Computed values

## CoC2N2S2, nanosheet, uniaxially strained in-plane by +6%, normal to a shortest lattice vector, remaining dimensions unchanged
PBE results
lowest ω_opt(Γ) (< 0 if imaginary): 55.50 cm⁻¹

## InAl2As3 (P3m1), +2.4% strain along [0001], no Poisson relaxation
SevenNet-l3i5 (machine-learned potential) results
lowest ω_opt(Γ) (< 0 if imaginary): 52.60 cm⁻¹

## GeSi3 (P-4m2), +3.6% equibiaxial strain in (100)
PET-OMAD-S (machine-learned potential) results
lowest ω_opt(Γ) (< 0 if imaginary): 124.7 cm⁻¹

## CsI (Fm-3m), +1.5% biaxial strain in the (001) plane
MACE-MPA-0 (machine-learned potential) results
lowest ω_opt(Γ) (< 0 if imaginary): 56.89 cm⁻¹

## Ge5Si (Imm2), +1% equibiaxial strain in (001)
GFN1-xTB (tight binding) results
lowest ω_opt(Γ) (< 0 if imaginary): 66.34 cm⁻¹

## ε-elemental iron
EAM (force field) results
lowest ω_opt(Γ) (< 0 if imaginary): 99.52 cm⁻¹

## HfSnS2Se2 (P2/m)
PBE+D3(BJ) results
lowest ω_opt(Γ) (< 0 if imaginary): 36.59 cm⁻¹

## calomel (dimercury dichloride)
LDA results
lowest ω_opt(Γ) (< 0 if imaginary): 39.99 cm⁻¹

## Zn3S2Se (P3m1), under biaxial strain of +3.6% in the (0001) plane, other dimensions fixed
PBEsol results
lowest ω_opt(Γ) (< 0 if imaginary): 42.38 cm⁻¹

## RuNi (P4/mmm), -1.5% uniaxial strain parallel to [100]
PET-OMat-S (machine-learned potential) results
lowest ω_opt(Γ) (< 0 if imaginary): 180.2 cm⁻¹

## NbSnC2 (R3m)
PET-OMAD-S (machine-learned potential) results
lowest ω_opt(Γ) (< 0 if imaginary): 87.42 cm⁻¹

## In2AlAsSb2 (P3m1), +1% equibiaxial strain in (0001)
PBEsol results
lowest ω_opt(Γ) (< 0 if imaginary): 36.94 cm⁻¹

## Al4P2AsSb (Pmm2), -3% equibiaxial strain in (010)
GFN1-xTB (tight binding) results
lowest ω_opt(Γ) (< 0 if imaginary): -39.04 cm⁻¹

## Mg2SiO4 (dimagnesium silicate) (Fd-3m), +3.6% shear deformation between [001] and [110]
rigid-ion Morse (force field) results
lowest ω_opt(Γ) (< 0 if imaginary): 220.9 cm⁻¹

## Fe3Pd5 (Pmm2)
MACE-MPA-0 (machine-learned potential) results
lowest ω_opt(Γ) (< 0 if imaginary): 61.14 cm⁻¹

## wurtzite SiGe (P6_3mc), +2.4% strain along [11-20], no Poisson relaxation
LDA results
lowest ω_opt(Γ) (< 0 if imaginary): 71.37 cm⁻¹

## Ba2OBr2 (Ibam), on the lattice of Ba2OI2
vdW-DF-cx results
lowest ω_opt(Γ) (< 0 if imaginary): 36.69 cm⁻¹

## PdCuSn8 (C222)
PBE results
lowest ω_opt(Γ) (< 0 if imaginary): 35.65 cm⁻¹

## Mg2Bi2O7 (C2/m)
SevenNet-0 (machine-learned potential) results
lowest ω_opt(Γ) (< 0 if imaginary): -125.2 cm⁻¹

## Zn3SSeTe (Imm2)
PET-OMat-S (machine-learned potential) results
lowest ω_opt(Γ) (< 0 if imaginary): 54.02 cm⁻¹

## Pt7Cu3 (C2)
PET-OMat-S (machine-learned potential) results
lowest ω_opt(Γ) (< 0 if imaginary): 51.29 cm⁻¹

## Pt3NiAl4 (R3), +0.5% biaxial strain in the (0001) plane
PET-OMAD-S (machine-learned potential) results
lowest ω_opt(Γ) (< 0 if imaginary): 91.31 cm⁻¹

## KMgP (P4/nmm), -4.5% biaxial strain in the (110) plane
PBE results
lowest ω_opt(Γ) (< 0 if imaginary): 98.44 cm⁻¹
mean electronic dielectric constant ε∞: 5.986
directionally averaged long-wavelength refractive index: 2.447

## ThPtSn (F-43m)
SevenNet-l3i5 (machine-learned potential) results
lowest ω_opt(Γ) (< 0 if imaginary): 96.09 cm⁻¹